First-principles data

| compound | symmetry | system | theory | remark | result |
|---|---|---|---|---|---|
| adsorbate-free β-Mo2N(001) | - | etch step HCl(g) → Cl (on 1 Mo) + H (on 1 N) (HCl splitting its H-Cl bond, starting over Mo and N), cell area 1.44 nm² | RPBE//r²SCAN+rVV10 | not checked against measurements; its electronic state is in doubt; r2SCAN+rVV10's magnetism here may be an artefact; the surface is metastable, as it has a lower form | adsorption energy of the reactant in the initial state, negative when bound 0.07 eV; reaction energy from the separated reactants to the product -0.51 eV |
| VN | P-6m2 | Ru diffusion by exchange with a vacancy, substituting for V, as a complex with a vacant V site | HSE06 on r²SCAN geometries | not checked against measurements; a hybrid on so coarse a k-mesh is unreliable in a metal; activation energies built on it missed their lab check | migration barrier Em (∥ [001]) 2.97 eV |
| non-crystalline In-Zn oxide of metal composition In:Zn = 2:1 | - | O atom (bonded to 2 In and 3 Zn; 3.24 Å from the defect) at interstitial H (charge +1; as a hydroxyl; nearest metals Zn at 2.4 Å, Zn at 2.5 Å, In at 2.6 Å, In at 2.7 Å and In at 2.9 Å) | DFT-r2SCAN | not checked against measurements; a learned potential made the glass; without the cell's charged background, about 0.2 eV higher per unit of positive charge; with the core hole its sign may differ | initial-state ΔBE(O 1s) vs. the O mean in the defect-free film 0.47 eV; O 1s binding energy shift in the initial-state approximation, relative to the same atom without the defect 0.13 eV |
| aqueous cleavage of the Ge-Ge bond of Ge(GeH3)(OH)2-GeH3 (a cluster model of germanium) by HF with H3O⁺ | - | with 3 extra water molecules treated explicitly, 1 mol L⁻¹ preassembled etchant, via an associative pathway | PBE0-D3(BJ)/SMD//B3LYP-D4 | this method missed its lab check; in ωB97M-V/SMD it lies below a neighboring minimum, so is no barrier from that side | TS3 Gibbs energy vs. free reactants (2 H transfers, 25 °C) 127.6 kJ/mol |
| bare, unpassivated (100) TiN | - | Hf atom (bonded to 4 I, and to N of the surface) of intact adsorbed HfI4, adsorption density 0.86 nm⁻² | RPBE ΔSCF on r²SCAN+rVV10 geometries | its lab check passed, but had no case like this; its calibration, in a metal, may not carry over; less sure for a transition metal in a compound | Hf 4f7/2 binding energy (referenced to the Fermi level, calibrated to one measured line) 15.56 eV |
| gaseous IrI(CO)3 | - | name: tricarbonyliodoiridium | r²SCAN-D4//ωB97X-D3(BJ) | not checked against measurements | vertical IE 8.65 eV; adiabatic ionization potential 8.64 eV; adiabatic electron affinity Eea 2.02 eV |
| gas-phase dissociative electron attachment e⁻ + Sn(OMe)2 → Sn(OMe)⁻ + OCH3 | - | - | PBE0-D3(BJ)//ωB97X-D3(BJ) | not checked against measurements | 0 K thermochemical limit for the reaction 2.34 eV |
| H-transfer step from adsorbed CH3N(CH2)NH2 to the Co(0001) surface, CH3N(CH2)NH2* → CH3N(CH)NH2* + H* | - | - | r²SCAN+rVV10//rev-vdW-DF2 | not checked against measurements | energy change of the surface reaction, each species adsorbed on its own -0.09 eV |
| H2S adsorbed on hydroxylated monoclinic HfO2(-111), with 2.3 terminal OH, 2.3 bridging OH and 2.3 H2O per nm² | - | coverage 0.76 per nm², intact | r²SCAN+rVV10 | at best metastable, as a reacted form is lower in r2SCAN+rVV10 | sum of the net atomic Bader charges over the adsorbate 0.06 e; shift in the local vacuum level above the surface upon adsorption -0.28 eV |
| H at an interstitial site in amorphous In-Ga-Zn oxide (In:Ga:Zn = 1:2:1 at. ratio) | - | model 8 (171 atoms/cell), Fermi level at EC, reservoir ½H2 | DFT-HSE06 | a learned potential made the glass; not checked against measurements | min. E_f over sites (charge state +1) -1.09 eV; lowest formation energy over sites at charge -1, considering only hydride configurations at -1 -0.16 eV |
| the aqueous cleavage of the Si-N bond of Si(NHSiH3)2F-NHSiH3 (a cluster model of silicon nitride) by water (helped by F⁻) | - | 3 further explicit waters, etchant at 1 mol/L, associative path | r²SCAN-D4/SMD//B3LYP-D4 | this method missed its lab check | ΔGRC relative to isolated reactants (T = 25 °C) 18.3 kJ/mol; relative Gibbs energy of TS1 (Si-O bond forming and H transfer, 25 °C, separated reactants taken as zero) 55.6 kJ/mol; relative free energy ΔG of the adduct IM1 at 25 °C (separated reactants taken as zero) 32.4 kJ/mol; Gibbs free energy of TS2 (2 H transfers) relative to the separated reactants at 25 °C 41.2 kJ/mol; Gibbs free energy change from the separated reactants to the second intermediate, an adduct, at 25 °C 11.4 kJ/mol; G_rel of the product complex (25 °C, reference: infinitely separated reactants) -16.8 kJ/mol |
| Ru_5 on clean tetragonal W2N(001) (β-Mo2N structure) | - | unreacted on the surface | r²SCAN+rVV10 | this method missed its lab check; a larger cell may hold a lower, longer shape; rests on an intact structure that is metastable against reacting with the surface; the slab's magnetism may be an artefact; the surface is metastable, as it has a lower form | energy of the heaped or upright form less the flat-lying form 1.03 eV |
| clean platinum (111) surface | - | reaction MoOF4 → MoOF3* + F*, 1.07 nm² supercell, gas pressure 10 Pa | transition-state theory on optB88-vdW//r²SCAN+rVV10 | r2SCAN+rVV10 missed its lab check on sticking probabilities; its electronic state is in doubt | base-10 logarithm of the unimolecular rate constant from the adsorbed state in s⁻¹ at 250 °C 3.2 |
| the reaction Al(C2H5)F* → AlF* + C2H5* on Al-terminated Al3Ti(110) | - | - | RPBE//rev-vdW-DF2 | this method puts whole depositions too far uphill | energy change of the surface reaction, each species adsorbed on its own 0.52 eV |
| bis(bis(trimethylsilyl)amido)tin adsorbed on bare Cu(111) | - | coverage 0.67 per nm², intact | r²SCAN+rVV10 | - | substrate deformation energy E_def,sub 0.02 eV; deformation energy of the adsorbate 0.57 eV; adsorbate-surface interaction energy E_int at the adsorbed geometry -2.98 eV; dispersion component of the adsorption energy from the nonlocal correlation functional -1.38 eV |
| MoF adsorbed on the Si-terminated Mo5Si3(110) surface | - | - | rev-vdW-DF2 | - | smallest bond length between Mo of the adsorbate and Si of the surface 2.40 Å; shortest adsorbate-surface Mo-Mo bond length 3.04 Å; length of the Mo–F bond in the adsorbed state 1.87 Å |
| near-interfacial V_O in model 2 of an amorphous SiO2/InGaZnO4 bilayer, both layers amorphous | - | 3.2 Å into the amorphous InGaZnO4 from interface 1, total charge +2, reaction: H in the O vacancy + H on a nearby anion → the vacancy + H2 | HSE06 + transition-state theory with a kT/h prefactor | one path at one site in one model; may include a change elsewhere in the stack; not checked against measurements | log10 of the forward rate constant (s⁻¹) from the ZPE-corrected barrier at 125 °C -2.9; log10 of the forward rate constant (s⁻¹) from the ZPE-corrected barrier at 400 °C 3.8 |
| lanthanum-doped wurtzite GaN (8.33% of cation sites) | - | (0001) film, εxx = εyy = -1%, single SQS cell (Ga44La4N48) | DFT (LDA) | not checked against measurements | electromechanical coupling factor kt² 1.9 % |
| HfF4(100) facet | - | reaction Hf(CH3COO)* + F* + CH3COOH(g) → Hf(CH3COO)2* + HF(g) at a top Hf atom (originally bonded to 6 F), cell area 1.52 nm² | rev-vdW-DF2//r²SCAN+rVV10 | not checked against measurements | reaction energy of the ligand's uptake -0.31 eV |
| the reaction CCHCHC* → CHCHC* + C* on Ir(211) | - | - | harmonic transition-state theory on rev-vdW-DF2 | this method missed its lab check on barriers; a much lower path may exist | log10 of the rate constant of the forward reaction in s⁻¹ at 200 °C 1.0; log10 of the rate constant of the forward reaction in s⁻¹ at 300 °C 3.1; log10 of the rate constant of the forward reaction in s⁻¹ at 400 °C 4.6; log10(k_rev/s⁻¹) at 300 °C, per site at unit coverages -0.3 |
| gaseous Cu(guan)2 | - | guan: N,N'-diisopropyl-2-dimethylamidoguanidinato | PBE0-D3(BJ) | - | molecular dipole 0.45 D; HOMO energy level -5.51 eV; computed HOMO/LUMO gap, ΔEH-L 4.52 eV; zero-point vibrational correction 1522.2 kJ/mol; S°_298 834 J/(mol K); harmonic frequency of the mode with the highest IR intensity 1589 cm^-1 |
| a-Al2O3 (7.2 OH/nm²) | - | reaction Ta(NMe2)5 → Ta(NMe2)4* + NMe2* (Ta(NMe2)5 = pentakis(dimethylamido)tantalum), supercell area of 1.11 nm² | r²SCAN+rVV10 | not checked against measurements; one patch of a glass that a learned potential made; other bonds change too; the slab has a lower form | reaction energy with the products still adsorbed and the surface annealed, referenced to the separated reactants -2.00 eV |
| TaC(001)/m-HfO2(001)/TaC(001) stack | - | O atom (bonded to 2 Hf at 1.92 to 1.96 Å with an angle of 110°; 2.4 Å into the monoclinic HfO2(001) from the electrode's outer plane) in a stack | LAK ΔSCF on r²SCAN geometries | atoms' shifts narrowly missed their lab check; one small model of the interface; the oxide's binding energies are probably too high | O 1s binding energy relative to the Fermi level, calibrated to one measured line 530.69 eV |
| bare Si(100) in the p(2×2) buckled-dimer reconstruction | - | N atom (in C4H13N2Si; bonded to 2 C and Si, and to Si of the surface) of reacted SiH(NMe2)3 (split into C4H13N2Si (on Si) and C2H6N (on Si)), adsorption density 0.85 nm⁻² | r²SCAN+rVV10 | other products may be lower | d_N-C 1.49 Å; d_N-Si 1.95 Å; N–Si(surf) bond length 1.93 Å; height h above the top non-H atom of the adsorbate-free slab 1.2 Å |
| amorphous phase of InGaZnO4 (3 K/ps quench) | - | Ga atom (bonded to 4 O; 3.16 Å from the defect) at interstitial H (charge -1; as H on metal; nearest metals Zn at 1.6 Å, Zn at 1.9 Å, In at 2.5 Å, Zn at 2.7 Å and In at 2.8 Å) | LAK on r²SCAN geometries | such values missed their lab check; a learned potential made the glass; usually not the lowest form at this charge; includes a lasting rearrangement of the glass | C_Q(⁷¹Ga) 10.8 MHz |
| hydroxylated (-111) surface of monoclinic ZrO2 with 4.5 bridging OH groups per nm² | - | Ru atom (bonded to 4 O, and to 2 O of the surface) of intact adsorbed RuO4, adsorption density 0.75 nm⁻² | r²SCAN on r²SCAN+rVV10 geometries | a bond of the surface opens | atoms-in-molecules (AIM) charge on Ru in the ground state 2.25 e |
| CpH adsorbed on Si-terminated IrSi(011) (axes b < a < c) | - | - | r²SCAN+rVV10//rev-vdW-DF2 | the same calculation in rev-vdW-DF2 missed its lab check | adsorption energy, with more negative values meaning stronger binding -2.28 eV; formation energy relative to CH4(g) and H2(g) 4.48 eV |
| amorphous mixed oxide of indium, gallium and zinc in the atomic proportions 2:2:1 | - | O atom (bonded to 3 In at 2.02 to 2.32 Å), quenched sample no. 3, free of defects | r²SCAN with semicore states | such values missed their lab check; a learned potential made the glass | ¹⁷O quadrupolar coupling constant C_Q 4.48 MHz |
| 4H-SiC | - | Be_C defect, Wyckoff 2a site, 4-fold coordinated by Si, mean neighbour distance 1.89 Å | DD-RSH-CAM | a further charge may be stable | q_max (stable charge states) 4 e; q_min (lowest stable charge state) -2 e |
| vapor-phase conversion of SiH2Cl2 and Zn(C2H5)2 into SiHCl2CH2CH3 and ZnH(C2H5) by exchange of ligands | - | - | PW6B95-D3(BJ)//ωB97X-D3(BJ) | not checked against measurements | 298 K activation enthalpy for the singlet channel measured from the separated-reactant asymptote 91.6 kJ/mol |
| initially bare InP(110) surface at HBr coverage of 8.2 nm⁻² | - | cell area 1.47 nm² | r²SCAN+rVV10 | a rebuilt layer, which a real surface needn't reach; this method missed its lab check on level shifts | highest occupied energy level in the top half of the slab with respect to vacuum -6.05 eV; CBM of the slab's upper half vs. vacuum -4.18 eV |
| gas-phase reaction AlCl2(OtBu) → AlCl2(OH) + Me2C=CH2 | - | - | PBE0-D3(BJ) | not checked against measurements | enthalpy of activation at 298 K (one step) 226.2 kJ/mol; Δ‡S (one step, 298 K, 1 bar) 12 J/(mol K) |